compound & symmetry & functional & result \\
\hline
FeGa & No. 221 & DFT (r2SCAN) & mass per unit volume 8.210 g/cm³; mean nearest-neighbour (NN) spacing 2.546 Å; cell length a 2.939 Å; ⟨d⟩ from the Fe site to its 8 NNs 2.546 Å \\
MgCuSe2 & No. 8 & DFT (r2SCAN) & mass per unit volume 4.400 g/cm³; mean nearest-neighbour (NN) spacing 2.420 Å; cell length a 13.44 Å; lattice constant b 4.061 Å; c-axis length 6.982 Å; interaxial angle β in the conventional cell 103.2 deg \\
RbLi2CuS2 & No. 139 & hybrid DFT (HSE06) & mass per unit volume 2.858 g/cm³; mean nearest-neighbour (NN) spacing 2.432 Å; cell length a 4.532 Å; c-axis length 12.84 Å; ⟨d⟩ from the Li site to its 4 NNs 2.515 Å \\
Ni5AuSn2 & Amm2 & DFT (r2SCAN) & mass per unit volume 11.13 g/cm³; mean nearest-neighbour (NN) spacing 2.577 Å; cell length a 4.323 Å; lattice constant b 5.498 Å; c-axis length 9.135 Å; ⟨d⟩ from the Au site to its 12 NNs 2.695 Å \\
K3P (potassium phosphide) & No. 191 & DFT (r2SCAN) & mass per unit volume 1.308 g/cm³; mean nearest-neighbour (NN) spacing 3.282 Å; cell length a 5.829 Å; c-axis length 6.397 Å; average distance from the K site to the atoms in its nearest-neighbour shell 3.342 Å \\
In2Sb2Te3Se3 & Pm & rVV10 & mass per unit volume 5.920 g/cm³; mean nearest-neighbour (NN) spacing 2.861 Å; cell length a 7.458 Å; lattice constant b 4.204 Å; c-axis length 9.968 Å; interaxial angle β in the conventional cell 101.3 deg \\
AuGeSb & No. 156 & DFT (PBEsol) & mass per unit volume 10.10 g/cm³; mean nearest-neighbour (NN) spacing 2.678 Å; cell length a 3.886 Å; c-axis length 4.920 Å; ⟨d⟩ from the Sb site to its 6 NNs 2.866 Å \\
HfZrSn2As2 & No. 99 & DFT (r2SCAN) & mass per unit volume 8.419 g/cm³; mean nearest-neighbour (NN) spacing 2.789 Å; cell length a 3.910 Å; c-axis length 8.477 Å; ⟨d⟩ from the Sn site to its 8 NNs 2.956 Å \\